Simulation summary

## Mo at the grain boundary of a Σ5 (001) twist bicrystal of fcc Ir, on Ir sites, solute coverage 2.71 atoms/nm²
PBEsol+SOC + Landauer transport results
remark: the same calculation in r2SCAN missed its lab check on pure metals' clean boundaries; may not be converged
solute contribution to the specific grain boundary resistance: 0.115 fΩ m²
Sharvin-corrected specific resistance: 0.727 fΩ m²
mean electron reflectivity: 58.3 %
Landauer conductance per unit area: 0.8021 ×10¹⁵ S/m²

## W at the Al site of the Σ3 (112) symmetric tilt grain boundary about [1-10] in L1₂ Al3Sc, solute coverage 0.61 atoms/nm²
PBEsol + Landauer transport results
remark: the same calculation in r2SCAN missed its lab check on pure metals' clean boundaries; may not be converged
solute contribution to the specific grain boundary resistance: -0.040 fΩ m²
Sharvin-corrected specific resistance: 1.70 fΩ m²
mean electron reflectivity: 48.9 %
Landauer conductance per unit area: 0.2880 ×10¹⁵ S/m²

## substitutional Zn on Ti sites at the (113) twin boundary in C54 TiSi2, coverage of 1.4 solute atoms per nm², with c the longest axis and a the shortest
r2SCAN + Landauer transport results
remark: this method missed its lab check on pure metals' clean boundaries; may not be converged
solute contribution to the specific grain boundary resistance: 0.22 fΩ m²
Sharvin-corrected specific resistance: 1.89 fΩ m²
mean electron reflectivity: 53.2 %
Landauer conductance per unit area: 0.2810 ×10¹⁵ S/m²

## Sn at the Σ5 (001) twist grain boundary in fcc Rh, substituting for Rh, 1.38 solute atoms per nm²
LAK + Landauer transport results
remark: the same calculation in r2SCAN missed its lab check on pure metals' clean boundaries; may not be converged
solute contribution to the specific grain boundary resistance: 0.077 fΩ m²
Sharvin-corrected specific resistance: 0.452 fΩ m²
mean electron reflectivity: 52.0 %
Landauer conductance per unit area: 1.151 ×10¹⁵ S/m²